Task: estimate the DFT-LDA result for an isolated sheet of V2MgCl6 (No. 12) (2 monolayers) (remark: not the ground state; doubtful).
Answer: hole conductivity effective mass (directional harmonic mean) 3.685 m₀

Task: estimate the PBEsol+D3(BJ) result for SnMgSr(001) surface (No. 62) (8.7-Å-thick slab).
Answer: calculated Eg 0.40 eV

Task: estimate the GGA-PBEsol result for CrAu8 (I4/mmm).
Answer: total magnetic moment per atom 0.47 Bohr magnetons per atom

Task: estimate the GGA-PBEsol result for the (10-10) surface of α-UO3 (P-3m1) (19.5 Å film).
Answer: specific surface energy 0.68 J m-2

Q: What does r2SCAN meta-GGA give for BaSrGe4Sb4 (P2/m)?
A: The incompressibility is 39 GPa.

Q: What does EV93 give for MoNbTi4Si2 (No. 6)?
A: The calculated Eg is 0.00 eV.

Task: estimate the PBEsol+D3 result for SnSi2N4 (No. 11).
Answer: volume per atom 12.4 Å3/atom

Q: What does MEAM (force field) give for bcc vanadium(111) surface (16.2-Å-thick slab)?
A: The specific surface energy is 2.72 J m-2.
As measured, V (bcc, Im-3m) has a mean surface energy of 2.5 J/m².

Task: estimate the r2SCAN meta-GGA result for Pt2Mg5 (No. 15).
Answer: cell length a 14.06 Å, cell parameter along the b axis 5.001 Å, lattice constant c 7.610 Å, calculated density 6.439 g/cm3, average nearest-neighbour interatomic distance 2.688 Å and lattice angle β of the conventional cell 99.39 degrees

Task: estimate the GGA-PBEsol result for Au substituting for Zn (site 4 of 5) in Ba2Zn7Al (P-4m2) (7.14% Au).
Answer: average DOS within approximately ±0.4 eV of the Fermi level 0.613 states/eV per atom

Q: What does r2SCAN meta-GGA give for Nb3Si5C8 (P3m1)?
A: The cell length a is 3.184 Å and the lattice constant c is 21.59 Å.

Task: estimate the GGA-PBEsol result for MgK2GeS4(100) surface (No. 5) (3.5-Å-thick slab).
Answer: specific surface energy 0.33 J m-2

Q: What does r²SCAN+D3(BJ) give for Zr2SeTe3 (P-3m1)?
A: The cell length a is 7.848 Å, the lattice constant c is 6.687 Å, the calculated density is 5.999 g/cm3, the average nearest-neighbour interatomic distance is 2.817 Å and the mean layer spacing is 6.687 Å.

Task: estimate the GGA-PBEsol result for Cu4Pb3BaTe8 (No. 107).
Answer: E_f -0.31 eV/atom

Task: estimate the MS-PBEl result for ZrCr6Ge6 (P6/mmm) (remark: doubtful: it includes the strain energy of another functional's geometry).
Answer: E_f -0.18 eV/atom

Task: estimate the r2SCAN meta-GGA result for CdZn3Mn3Sc2 (No. 8) (remark: doubtful: the cell and its end members may not have kept one structure).
Answer: enthalpy of mixing ΔH_mix from the Fmmm end members Sc2Mn3Zn4 and Sc2Mn3Cd4 69.21 meV per atom

Q: What does GGA-PBEsol give for CdZnTe2 (P3m1)?
A: The incompressibility is 45 GPa.

Q: What does r²SCAN+SOC give for the neutral point defect W_Mo in Mo2W5 (No. 166) (28-atom supercell, W-rich conditions) (remark: doubtful: it includes the strain energy of another functional's geometry)?
A: The formation energy E_f is 0.02 eV.

Task: estimate the MS-B86bl result for the point defect N_S in a sheet of tantalum(IV) sulfide (TaS2) (doped with 4.17% nitrogen).
Answer: average DOS within approximately ±0.4 eV of the Fermi level 0.313 states/eV per atom

Task: estimate the r²SCAN+SOC result for a neutral H interstitial in IrSn4 (C2/m) (30-atom cell, Ir-rich) (remark: doubtful: it includes the strain energy of another functional's geometry).
Answer: formation energy E_f 0.59 eV

Task: estimate the MACE-MPA-0 (machine-learned potential) result for the neutral point defect Ir_i in Ir4La2AsP3 (No. 115) (vs. pure elements, 30 atoms/cell) (remark: doubtful: the cell, or its vacuum, may be too small for this result).
Answer: formation energy E_f 2.26 eV

Q: What does r²SCAN+D3(BJ)-ATM give for Ti3Se4 (No. 176) (remark: doubtful: the average over energy may be far from the value at the Fermi level itself, and can even change the other way)?
A: The average DOS within approximately ±0.4 eV of the Fermi level is 0.576 states/eV per atom.

Task: estimate the MS1 result for hexagonal LaH3O3(0001) surface (9.5-Å-thick slab).
Answer: ionization potential (IP) 5.51 eV

Q: What does PET-OMat-S (machine-learned potential) give for Mn3Co5Ni2 (P4mm) (remark: not the ground state)?
A: The incompressibility is 102 GPa.

Task: estimate the vdW-DF3-opt1 result for NbTlNa2O4 (No. 121).
Answer: hole conductivity effective mass (directional harmonic mean) 1.968 m₀

Q: What does HSE06 hybrid DFT give for the point defect Cd_Au in InAuNiRh (No. 216) (substituted fraction x = 1/8)?
A: The ΔE_sub is -0.52 eV.

Q: What does r2SCAN meta-GGA give for the (110) surface of MgTiAuAg (F-43m) (9.1 Å film)?
A: The specific surface energy is 1.33 J m-2.

Q: What does r²SCAN+rVV10 give for a sheet of TaTe2 (R3m) (2 layers)?
A: The average DOS within approximately ±0.2 eV of the Fermi level is 0.873 states/eV per atom.

Task: estimate the PET-OMat-S (machine-learned potential) result for WTa10 (No. 12).
Answer: E_f -0.01 eV/atom

Task: estimate the r2SCAN meta-GGA result for the neutral point defect Ba_In (next to 2 Ag and 3 In) in In6AgBa (No. 123) (periodic cell with 32 atoms).
Answer: average outward displacement of the defect's nearest neighbors 0.256 Å and maximum displacement of a host atom from its unrelaxed position 0.471 Å

Q: What does r2SCAN meta-GGA give for the neutral point defect Ta_Co in CoTa (No. 194) (periodic cell with 36 atoms)?
A: The average outward displacement of the defect's nearest neighbors is 0.073 Å and the maximum displacement of a host atom from its unrelaxed position is 0.190 Å.

Task: estimate the HSE06 hybrid DFT result for the neutral point defect Se_i in Ni3GeSe4 (No. 121) (periodic cell with 32 atoms) (remark: doubtful: the cells may differ in a second way, such as a distortion that only some of them made, so their differences needn't come from the stated change).
Answer: average DOS within approximately ±0.4 eV of the Fermi level 0.368 states/eV per atom